gas-phase ion-pair formation e⁻ + Hguan → (CH3)2NC(NH)NCH(CH3)2⁻ + iPr⁺ + e⁻, parent molecule: N,N'-diisopropyl-N'',N''-dimethylguanidine | PBE0-D3(BJ)//ωB97X-D3(BJ) (remark: not checked against measurements) | thermochemical threshold energy at 0 K 8.56 eV
dissociative ionization of gaseous SiCl2(OSiH3) into SiCl(OSiH3) + Cl⁺ + 2 e⁻ by electron impact | PBE0-D3(BJ)//ωB97X-D3(BJ) (remark: not checked against measurements) | thermochemical threshold energy at 0 K 15.91 eV
electron-induced heterolytic cleavage of gas-phase WI into the W cation and the I anion | PBE0-D3(BJ)//ωB97X-D3(BJ) (remark: not checked against measurements; includes a large, rough spin-orbit shift) | thermochemical threshold energy at 0 K 7.75 eV
electron-impact ion-pair formation from gas-phase HfF4(CO) giving HfF3(CO)⁺ and F⁻ | r²SCAN-D4//ωB97X-D3(BJ) (remark: not checked against measurements) | thermochemical threshold energy at 0 K 10.51 eV
the gas-phase ion-pair formation e⁻ + n-C3F7OCH3 → CF3CF2CF2OCH2⁺ + H⁻ + e⁻, parent molecule: heptafluoropropyl methyl ether | B2GP-PLYP-D3(BJ)//ωB97X-D3(BJ) (remark: not checked against measurements) | thermochemical threshold energy at 0 K 11.73 eV
gas-phase dissociative electron attachment e⁻ + MgCl(OMe) → Mg(OMe)⁻ + Cl | ωB97M-V//ωB97X-D3(BJ) (remark: not checked against measurements) | thermochemical threshold energy at 0 K 3.62 eV
the gas-phase dissociative electron attachment e⁻ + AuMe(PH3) → Au(PH3)⁻ + CH3 | PBE0-D3(BJ)//ωB97X-D3(BJ) (remark: not checked against measurements) | thermochemical threshold energy at 0 K 1.76 eV
gas-phase DEA reaction SnCl(OH) + e⁻ → Sn(OH) + Cl⁻ | ωB97M-V//ωB97X-D3(BJ) (remark: not checked against measurements) | thermochemical threshold energy at 0 K 0.57 eV
gas-phase electron-impact dissociative ionization e + SeO2(OH)2 → SeO2(OH)⁺ + OH + 2e | PBE0-D3(BJ)//ωB97X-D3(BJ) (remark: not checked against measurements) | thermochemical threshold energy at 0 K 13.12 eV
gas-phase dissociative electron attachment e⁻ + TaF5(PMe3) → TaF4(PMe3) + F⁻ | B2GP-PLYP-D3(BJ)//ωB97X-D3(BJ) (remark: not checked against measurements) | thermochemical threshold energy at 0 K 2.92 eV
Cl-atom loss on electron ionization of gaseous Ti(SiCl3)Cl3 (products: Ti(SiCl3)Cl2⁺ + Cl + 2 e⁻) | PBE0-D3(BJ)//ωB97X-D3(BJ) (remark: not checked against measurements; a ground state's spin is unsure) | thermochemical threshold energy at 0 K 11.62 eV
gas-phase dissociative ionization e⁻ + InMe3(PH3) → InMe2(PH3)⁺ + CH3 + 2 e⁻ | B2GP-PLYP-D3(BJ)//ωB97X-D3(BJ) (remark: not checked against measurements) | thermochemical threshold energy at 0 K 7.91 eV
the gas-phase dissociative electron attachment e⁻ + α-terpinene → C9H13 (SMILES C[CH]C1=CC=C(C)CC1) + CH3⁻, parent molecule: 1-isopropyl-4-methyl-1,3-cyclohexadiene | CCSD(T)//ωB97X-D3(BJ) (remark: not checked against measurements) | thermochemical threshold energy at 0 K 2.84 eV
the gas-phase dissociative ionization e⁻ + GeClBr2 → GeClBr⁺ + Br + 2 e⁻ | ωB97M-V//ωB97X-D3(BJ) (remark: not checked against measurements) | thermochemical threshold energy at 0 K 11.18 eV
dissociative ionization of gaseous CFBr2 into CFBr + Br⁺ + 2 e⁻ by electron impact | PBE0-D3(BJ)//ωB97X-D3(BJ) (remark: not checked against measurements) | thermochemical threshold energy at 0 K 13.93 eV
the gas-phase dissociative ionization e⁻ + LaCl3(SMe2) → LaCl2(SMe2)⁺ + Cl + 2 e⁻ | ωB97M-V//ωB97X-D3(BJ) (remark: not checked against measurements) | thermochemical threshold energy at 0 K 10.65 eV